First-principles data

When BCl3 adsorbed on a free sheet of graphene (coverage 0.77 per nm², intact) is calculated with r²SCAN+rVV10, the minimum non-bonding separation of adsorbate B from surface C is 3.36 Å and the largest change in B–Cl bond distance upon adsorption is 0.002 Å.